Simulation summary

wurtzite CoO(0001) with 5.7 bridging OH per nm² (a model of cobalt's native oxide) versus methylated amorphous SiO2 (a model of SiOCH), with 2.8 Si-CH3 and 1.4 OH per nm², initial uptake of bis(ethylcyclopentadienyl)ruthenium after the inhibitor acetylacetone (enol) (100 Pa; a layer with a one-molecule gap in each cell wherever it stays), 10 Pa precursor partial pressure by transition-state theory on optB88-vdW//r²SCAN+rVV10 (no better than guessing on published processes) (remark: r2SCAN+rVV10 missed its lab check on sticking probabilities; first steps on ideal surfaces, not a film's selectivity; one patch of a glass that a learned potential made; the slab may have a lower form; this approach missed its lab check on selectivity; this method nearly closes the oxide's gap; uptake on SiOCH may be too high; uptake on oxidised Co is rough) → log10 of the uptake rate on oxidised Co over that on SiOCH (250 °C) 6.0, log10 of the uptake rate on oxidised Co over that on SiOCH (350 °C) 4.7